AuTi2H2 (I4/mmm, no. 139) by r²SCAN → total magnetic moment per atom 0.29 μ_B/atom
FeNiN (P4/mmm, no. 123) by r²SCAN → density ρ 7.31 g/cm³, energy above the lowest-energy combination of other phases 97 meV/atom, cohesive energy E_c 4.73 eV/atom, D(E_F) 0.58 per eV per atom
Y6NiC3 (P-3m1) by r²SCAN → enthalpy of formation -0.34 eV/atom
Ag2Tl2SiS4 (Fddd, no. 70) by r²SCAN+rVV10 → density ρ 6.14 g/cm³, energy above the lowest-energy combination of other phases -3 meV/atom, cohesive energy E_c 3.64 eV/atom